Computed values

## PdNi$_{2}$Ta [P4/nmm, No. 129]
DFT-r2SCAN results
bulk modulus: 238 GPa

## HfNb2Al2C2 [P-3m1]
DFT-r2SCAN results
bulk modulus: 161 GPa

## Mo$_{2}$Ta$_{5}$Pd$_{2}$N$_{6}$ [R3m, No. 160]
r2SCAN+rVV10 results
bulk modulus: 300 GPa

## Nb2CBi2 [P-3m1]
DFT-r2SCAN results
bulk modulus: 38 GPa

## BiNiLa$_{2}$ [Pnma, No. 62]
r2SCAN+rVV10 results
bulk modulus: 53 GPa

## BePd$_{2}$Li$_{2}$ [Immm, No. 71]
DFT-r2SCAN results
bulk modulus: 69 GPa

## WMgN$_{2}$ [P3$_{1}$, No. 144]
DFT-r2SCAN results
bulk modulus: 239 GPa

## V3Re4Al [I4/mmm]
DFT-r2SCAN results
bulk modulus: 285 GPa